{"compound": "monoclinic Bi2MgO4", "space_group": "C2/m, No. 12", "method": "r2SCAN", "nearest neighbours (Mg–O) [Å]": 2.04, "nearest neighbours (Bi–O) [Å]": 2.14}
{"compound": "rhombohedral SrLaAsTe", "space_group": "R3m, No. 160", "system": "mobile holes (h⁺)", "method": "HSE06 with spin–orbit coupling", "Seebeck coefficient at 600 K (doping 1e+18 per cm³) [μV/K]": 523, "Seebeck coefficient at 600 K (doping 1e+19 per cm³) [μV/K]": 330, "Seebeck coefficient at 600 K (doping 1e+20 per cm³) [μV/K]": 162, "Seebeck coefficient at 600 K (doping 1e+21 per cm³) [μV/K]": 62}
{"compound": "BaB2O4", "space_group": "R-3c", "system": "holes", "method": "r2SCAN with spin–orbit coupling", "highest power factor over relaxation time (300 K) [×10¹⁰ W/(m K² s)]": 12, "highest power factor over relaxation time (600 K) [×10¹⁰ W/(m K² s)]": 12, "highest power factor over relaxation time (900 K) [×10¹⁰ W/(m K² s)]": 11}
{"compound": "orthorhombic SrGa2Te4", "space_group": "Cccm, No. 66", "system": "temp. 600 K", "method": "r2SCAN+rVV10", "cubic forces at classical thermal displacements percent of harmonic": 27, "four phonon percent of heat carrying phonons scattering": 13, "tunnelling percent of conductivity": 12}